Calculated properties

- tetragonal Mg1 Mn1 Se2 (P4/mmm): MS-B86bl (remark: not the ground state) cell volume per atom 20.7 Å³/atom
- tetragonal Cu1 In1 Pd2 (P4/mmm): DFT-PBEsol cell volume per atom 15.0 Å³/atom